Calculated properties

Within SCAN, a neutral Li-on-In antisite (Li_In) in LiIn in Pm-3m (32-atom supercell, In-rich conditions) (remark: doubtful: it includes the strain energy of another functional's geometry) is found to have a formation energy of 1.05 eV.
A neutral W vacancy (V_W) in TaWSe4 in P-6m2 (supercell size: 24 atoms, reference: pure elements) was studied in optB88-vdW (remark: doubtful: it includes the strain energy of another functional's geometry), where its formation energy equals 4.01 eV.
Within DFT (LDA), a neutral Ta-on-Mo antisite (Ta_Mo) (site 1 of 2) in TaWMo2S8 in Pmm2 (supercell size: 24 atoms, reference: pure elements) (remark: doubtful: it includes the strain energy of another functional's geometry) is found to have a formation energy of -0.39 eV.
Within SevenNet-0 (machine-learned potential), a neutral Al interstitial (Al_i) in Ga2Al3Sb4As in Cm (supercell size: 30 atoms, reference: pure elements) is found to have a formation energy of 1.16 eV.
Within MACE-MPA-0 (machine-learned potential), a neutral O interstitial in CaZrO3 in P3m1 (under +2% of biaxial strain in the (0001) plane (on the ordered crystal's own axes), 30-atom cell, from the pure elements) is found to have a formation energy of 0.13 eV.
Within DFT-PBEsol, a neutral Zr-on-Mo antisite (Zr_Mo) in ZrMoN2 in P-6m2 (supercell size: 36 atoms, reference: pure elements) is found to have a formation energy of -2.71 eV.
Within PET-OMAD-S (machine-learned potential), a neutral In-on-Al antisite (In_Al) (site 1 of 2) in ScInAl2N4 in P2/m (supercell size: 32 atoms, reference: pure elements) is found to have a formation energy of 3.80 eV.
Within DFT-PBEsol, a neutral Zr-on-Co antisite (Zr_Co) in Co2ZrSi2 in I4/mmm (supercell size: 25 atoms, reference: pure elements) is found to have a formation energy of 2.94 eV.
Within r²SCAN+D3(BJ), a neutral Pt vacancy (V_Pt) (site 1 of 3) in SnPt3S2Se6 in P3m1 (supercell size: 36 atoms, reference: pure elements) is found to have a formation energy of 4.21 eV.
A neutral Si vacancy (V_Si) (next to 4 Si) in Si3CSn2 in P3m1 (supercell size: 24 atoms, reference: pure elements) was studied in PET-OMat-S (machine-learned potential), where its formation energy equals 0.45 eV.
A neutral Al interstitial in Ga3AlP2As2 in P3m1 (32-atom cell, from the pure elements) was studied in PBE+D3 (remark: doubtful: it includes the strain energy of another functional's geometry), where its formation energy equals 2.46 eV.
A neutral Ge-on-Te antisite (Ge_Te) in Ge3SSeTe in Cm (supercell size: 24 atoms, reference: pure elements) was studied in DFT (LDA) (remark: doubtful: it includes the strain energy of another functional's geometry), where its formation energy equals 1.48 eV.
A neutral Sb vacancy (site 5 of 6) in Sb2STe2 in P3m1 (45-atom cell, from the pure elements) was studied in PBE+D3(BJ), where its formation energy equals 1.91 eV.
Neutral N in an interstitial position (N_i) in rutile-type zirconia (24-atom supercell, O-rich conditions) was studied in DFT-PBEsol (remark: doubtful: it includes the strain energy of another functional's geometry), where its formation energy equals 3.91 eV.
Within LAK, a neutral Mg vacancy (V_Mg) (next to 2 As and 10 Mg) in Mg6SnAs in Amm2 (supercell size: 32 atoms, reference: pure elements) (remark: doubtful: it includes the strain energy of another functional's geometry) is found to have a formation energy of 0.15 eV.
A neutral Si-on-Al antisite (Si_Al) in SrAl2Si2 in P-3m1 (supercell size: 30 atoms, reference: pure elements) was studied in DFT-PBEsol, where its formation energy equals 0.49 eV.
Within PET-OMat-S (machine-learned potential), a neutral Hf vacancy (next to 4 C and 2 N) in Hf4C3N in Pm-3m (32-atom cell, from the pure elements) is found to have a formation energy of 6.46 eV.
Within DFT-PBE, a neutral Ti vacancy (V_Ti) in Ti2AlN in P6_3/mmc (supercell size: 32 atoms, reference: pure elements) (remark: doubtful: it includes the strain energy of another functional's geometry) is found to have a formation energy of 3.44 eV.
A neutral Te vacancy (site 2 of 4) in WMoTe4 in P21/m (24-atom cell, from the pure elements) was studied in rVV10, where its formation energy equals 1.86 eV.
A neutral B vacancy (V_B) in boron nitride in Fmm2 (24-atom supercell, N-rich conditions) was studied in DFT-PBE (remark: doubtful: it includes the strain energy of another functional's geometry), where its formation energy equals 7.16 eV.
Neutral O in an interstitial position (O_i) in Mg14HfSn in Amm2 (supercell size: 32 atoms, reference: pure elements) was studied in MACE-MPA-0 (machine-learned potential), where its formation energy equals -4.86 eV.
Within PET-OMat-S (machine-learned potential), a neutral Al vacancy (V_Al) in ScAlCTe in R3m (supercell size: 28 atoms, reference: pure elements) is found to have a formation energy of 3.12 eV.
A neutral Si vacancy in In2Si2O7 in C2/m (33-atom cell, from the pure elements) was studied in MACE-MPA-0+D3(BJ) (machine-learned potential), where its formation energy equals 14.90 eV.
Within SevenNet-l3i5 (machine-learned potential), a neutral Ti interstitial (Ti_i) in ZrTi3O8 in C222 (supercell size: 36 atoms, reference: pure elements) is found to have a formation energy of -0.61 eV.
Within SevenNet-0 (machine-learned potential), a neutral O vacancy (V_O) (next to 1 Ge and 2 Sn) in SnGeO4 in P2/c (supercell size: 24 atoms, reference: pure elements) is found to have a formation energy of 4.27 eV.
A neutral P vacancy (V_P) in BaPd2PAs in P4/mmm (supercell size: 30 atoms, reference: pure elements) was studied in MACE-MPA-0 (machine-learned potential), where its formation energy equals 1.27 eV.
A neutral Cr-on-Hf antisite (Cr_Hf) (next to 3 C and 3 N) in CrHf2CN2 in P3m1 (supercell size: 24 atoms, reference: pure elements) was studied in MACE-MPA-0 (machine-learned potential), where its formation energy equals 2.34 eV.
Within DFT-PBEsol, a neutral Nb-on-Ta antisite (site 3 of 5) in Ta5NbN6 in Pm (24-atom cell, from the pure elements) is found to have a formation energy of 0.01 eV.
Within DFT-PBEsol, a neutral Mo vacancy in MoRuN2 in P63/mmc (32-atom cell, from the pure elements) is found to have a formation energy of 1.31 eV.
A neutral Sb vacancy in Au5Sb in R32 (24-atom cell, Sb-rich) was studied in DFT-PBE (remark: doubtful: it includes the strain energy of another functional's geometry), where its formation energy equals 0.37 eV.
A neutral Se interstitial in stannite Cu2HgSnSe4 in I-42m (32-atom cell, from the pure elements) was studied in DFT-PBEsol (remark: doubtful), where its formation energy equals 1.47 eV.
A neutral O vacancy (V_O) (site 2 of 2) in BaSr2Ti3O9 in P-3m1 (supercell size: 30 atoms, reference: pure elements) was studied in DFT-PBE, where its formation energy equals 4.99 eV.